First-principles data

We ran r²SCAN+rVV10 on a RuAl(110)/CuInO2(01-12) stack and found that its shortest distance across is 1.84 Å and its interface dipole is 0.639 eV. When chalcopyrite cadmium silicon arsenide (I-42d) is calculated with DFT (r2SCAN), the formation energy is -0.20 eV/atom. Experimentally, it has a formation enthalpy of -74.5 kJ/mol. When hexagonal ZnS(10-10) [4H polytype] contacted by Bi3Se4(0001), lattice match 3 is calculated with r²SCAN+rVV10 with HSE06 band edges (remark: this method failed a lab check: a barrier's change between two metals on one substrate), the electron barrier is 2.50 eV and the hole barrier is 0.939 eV. We ran HSE06 with r²SCAN's spin-orbit shift on the 2D heterostructure SrFI/MoTeSe and found that its theoretical lower sheet's gap is 1.59 eV and its theoretical upper sheet's gap is 5.42 eV. When the Ni(111)/PbWO4(101) interface is calculated with r²SCAN+rVV10 (remark: this method failed a lab check: a work of adhesion's change between two substrates), the work of separation is 0.780 J/m², the work of adhesion (at most twice the metal's surface energy) is 0.779 J/m² and the contact angle is 133 degrees. When the CuPd(110)/AlF3(10−10) interface is calculated with r²SCAN+rVV10 with HSE06 band edges, the electron barrier is 2.72 eV. When C54 titanium digermanide (Fddd) is calculated with DFT (r2SCAN), the formation energy is -0.39 eV/atom. When the Ta(110)/Ta2O5(100) interface is calculated with r²SCAN+rVV10, the spacing is 1.58 Å. We ran DFT (r2SCAN) on CuSc2Se4 (Fd-3m) and found that its theoretical band gap is 0.00 eV. When a Pb(100)/CaHCl(001) stack is calculated with r²SCAN+rVV10, the shortest distance across is 3.60 Å and the interface dipole is 0.227 eV. We ran r²SCAN+rVV10 on P63/mmc VP(10-10) on F-43m ZnSe(110) and found that its shortest distance across is 2.27 Å and its interface dipole is 0.180 eV. When a Ta5B6(010)/triclinic HfZrO4(001) [baddeleyite (001)] stack is calculated with r²SCAN+rVV10, the shortest distance across is 1.49 Å. When an YB12(111)/LaRh2(111) stack is calculated with r²SCAN+rVV10, the work of separation is 4.43 J/m², the shortest distance across is 2.33 Å and the contact potential is 2.81 eV. When the junction between GaSb and In0.5625Ga0.4375As0.3125Sb0.6875, strained to GaSb (001) is calculated with HSE06 + spin-orbit coupling, the electron barrier from the first layer into the second is -0.419 eV, the hole barrier from the first layer into the second is 0.0399 eV, the theoretical first layer's gap is 0.589 eV and the theoretical second layer's gap is 0.210 eV. We ran r²SCAN+rVV10 on a Ba2ZnSb2(110)/InSe(0001) [P-6m2] stack and found that its work of separation is 0.341 J/m², its shortest distance across is 3.30 Å and its interface dipole is -1.68 eV. We ran r²SCAN+rVV10 with HSE06 band edges on Mg(OH)2 on WTeS and found that its electron barrier from the lower sheet into the upper is 3.36 eV. When a MnTiO3(01-12)/InGaO3(0001) stack is calculated with r²SCAN+rVV10, the work of separation is 1.21 J/m², the shortest distance across is 1.75 Å and the interface dipole is -0.106 eV. When ZrSi deposited on Si(111), with H segregation is calculated with r²SCAN with HSE06 band edges (remark: this method failed a lab check: a barrier's change on adding atoms), the electron barrier is 0.178 eV and the hole barrier is 0.941 eV. When a Zr2Ni(110)/TmTl(110) stack, lattice match 2 is calculated with r²SCAN+rVV10, the work of separation is 2.54 J/m², the shortest distance across is 2.94 Å and the contact potential is -0.319 eV. We ran r²SCAN+rVV10 on P21/m TaSe3(001) on Pna21 BiInO3(010) (remark: this method failed a lab check: work of separation) and found that its work of separation is 0.674 J/m². When a PtSb(10-10)/CrSb(10-10) stack is calculated with r²SCAN+rVV10, the work of separation is 2.06 J/m², the shortest distance across is 2.76 Å and the contact potential is -0.392 eV. We ran r²SCAN+rVV10 on a TaON(100)/monoclinic BiVO4(010) stack and found that its work of separation is 1.90 J/m², its shortest distance across is 2.13 Å and its interface dipole is 0.424 eV. When Im-3m Na(110) on Cmcm ScGe(010) is calculated with r²SCAN+rVV10, the work of separation is 0.696 J/m², the shortest distance across is 3.07 Å and the contact potential is 0.201 eV. We ran r²SCAN+rVV10 on P6/mmm YB2(10-11) on Im-3m W(110) and found that its work of separation is 3.68 J/m², its shortest distance across is 2.15 Å and its contact potential is -0.927 eV.